Computed values

Compound	Symmetry	System	Theory	Remark	Result
In8Te2Se3S3	-	two-dimensional crystal	HSE06	doubtful	ionization potential (IP) 5.99 eV
rhombohedral Cu2Pt6Ca3Ba	R3m	-	r²SCAN	-	volume per atom 18.7 Å³ per atom
SnGeSe2	-	neutral vacancy on the Ge sublattice (site 1 of 2) in a sheet, 32-atom cell	PBEsol	doubtful	total spin moment ms of the cell 0.482 Bohr magnetons; largest on-site spin moment 0.091 Bohr magnetons
tetragonal Cu3NiZr2Si4	P-4m2	-	SOGGA	-	near-Fermi-level density of states (DOS, window half-width ≈ 0.4 eV) 0.243 states/eV per atom
tetragonal GaAgSc2	P4/mmm	(110)-oriented surface, 7.0 Å film	HSE06	-	near-Fermi-level density of states (DOS, window half-width ≈ 0.2 eV) 0.758 states/eV per atom
orthorhombic Pt2Nb2Ca	Fmmm	-	r²SCAN	-	volume per atom 20.9 Å³ per atom
tetragonal Ni4Co2Zr	I4/mmm	(101)-oriented surface, 11.0 Å film	AM05	-	near-Fermi-level density of states (DOS, window half-width ≈ 0.2 eV) 1.234 states/eV per atom; electron spin polarization in an energy window around EF -47.00 %; largest on-site spin moment 1.575 Bohr magnetons
ZrMgN2	-	(001) thin film, about 11 Å thick ({11-20} on the underlying hexagonal axes), with Cd for the outermost Mg	rev-vdW-DF2	-	ionization potential (IP) 4.25 eV
tetragonal VZrGe	I4/mmm	(001)-oriented surface, 7.2 Å film	mBEEF	-	near-Fermi-level density of states (DOS, window half-width ≈ 0.2 eV) 0.776 states/eV per atom
trigonal BiIn5Ag2Ni2	P3m1	-	PBEsol	-	minimum optical phonon frequency ω_min at the Γ point (imaginary modes negative) 37.88 cm⁻¹
rhombohedral AlCr2ScO6	R3	-	PBEsol+DMFT	-	largest local d moment surviving at long times in the paramagnet 2.919 Bohr magnetons; max. instantaneous d moment 3.063 Bohr magnetons
monoclinic Ag3TeS3	P2_1/m	neutral vacancy on the S sublattice (site 1 of 3), 28-atom cell	PBEsol	-	near-Fermi-level density of states (DOS, window half-width ≈ 0.4 eV) 0.310 states/eV per atom
tetragonal Ga4PAs2Sb	I-4	-	HSE06	-	lattice parameter a 5.737 Å; length of lattice vector c 11.46 Å; density 5.119 g/cc; average nearest-neighbor distance 2.443 Å; average bond length from Ga to its 4 closest atoms 2.486 Å
monoclinic Pd3SrP	C2/m	Cd substituting for Pd (12-fold site), 1 in 18	r²SCAN-L	doubtful: it includes the strain energy of another functional's geometry	substitutional energy 0.69 eV
orthorhombic AuFr4Br3	Cmmm	Zn substituting for Au, 1 in 4	r²SCAN+D3(BJ)-ATM	doubtful: it includes the strain energy of another functional's geometry	substitutional energy 1.83 eV
orthorhombic NbTa2HfC4	Pmm2	neutral vacancy on the Ta sublattice (site 1 of 2), 32-atom cell, from the pure elements	vdW-DF2	doubtful: it includes the strain energy of another functional's geometry	energy of formation 3.34 eV
tetragonal Sn3Mg	I4/mmm	Bi substituting for Sn (site 2 of 2), 1 in 24	PBEsol	-	substitutional energy 0.17 eV
Ni2Cu3Al3	P-62m	(10-10) surface, 16.8 Å film	HSE06	-	calculated E_gap 0.00 eV
monoclinic Ba6S5Te	C2/m	neutral interstitial H, 36-atom cell	HSE06	-	calculated largest energy gap near the Fermi level 1.367 eV; calculated electronic gap between occupied and empty levels 1.367 eV; total spin moment ms of the cell 1 Bohr magnetons; largest on-site spin moment 0.293 Bohr magnetons
rhombohedral Sn2Ge2SeTe3	R3m	Li substituting for Ge (next to 3 Se and 3 Te), 1 in 8	HSE06	doubtful: it includes the strain energy of another functional's geometry	substitutional energy -1.79 eV
orthorhombic Ca3C3Cl2	Cmcm	Sr substituting for Ca (8-fold site), 1 in 12	evGW@r²SCAN	-	calculated largest energy gap near the Fermi level 3.065 eV; calculated electronic gap between occupied and empty levels 3.065 eV
triclinic W2Ta2Se5Te3	P1	-	rev-vdW-DF2	-	near-Fermi-level density of states (DOS, window half-width ≈ 0.4 eV) 0.544 states/eV per atom
hexagonal GaPt2Mg4Ge	P-6m2	-	r²SCAN+rVV10	-	volume per atom 17.5 Å³ per atom
CrB-type tantalum monoboride	-	(100)-oriented surface, 9.8 Å film	BEEF-vdW	-	near-Fermi-level density of states (DOS, window half-width ≈ 0.2 eV) 0.505 states/eV per atom
cubic CuPdZrMg	F-43m	-	LDA	-	near-Fermi-level density of states (DOS, window half-width ≈ 0.2 eV) 0.825 states/eV per atom; mean carrier speed at the Fermi energy 3.822 10⁵ m/s
rhombohedral Al4PdIr2La	R-3m	-	r²SCAN+SOC	-	near-Fermi-level density of states (DOS, window half-width ≈ 0.2 eV) 0.365 states/eV per atom
tetragonal Sn3Ge2	I-4m2	neutral antisite Ge on the Sn sublattice (site 2 of 3), 30-atom cell	LDA	-	near-Fermi-level density of states (DOS, window half-width ≈ 0.4 eV) 0.093 states/eV per atom
rhombohedral TlLaSeTe	R3m	(11-20)-oriented surface, 11.2 Å film	HSE12s+SOC	-	calculated smallest valence-to-conduction band gap at the same k-point 1.770 eV
hexagonal CoTi3Zr3Se2	P-62m	-	HSE06	-	stiffness matrix element C33 249.6 GPa; stiffness matrix element C44 107.5 GPa; polycrystalline Poisson's ratio ν (Hill average) 0.250
orthorhombic Bi2LaSb2	Cmcm	-	PBEsol	-	lattice parameter a 4.480 Å; length of lattice vector b 27.44 Å; length of lattice vector c 4.737 Å; density 9.128 g/cc; average nearest-neighbor distance 3.258 Å; shortest interatomic contact 3.226 Å
cubic copper selenophosphate	P-43m	-	LDA	-	near-Fermi-level density of states (DOS, window half-width ≈ 0.4 eV) 0.387 states/eV per atom
monoclinic Cu2MgSiSe3Te	Cm	(010)-oriented surface, 4.1 Å film	LDA	doubtful: it includes the strain energy of another functional's geometry	surface energy per unit area 0.64 J/m2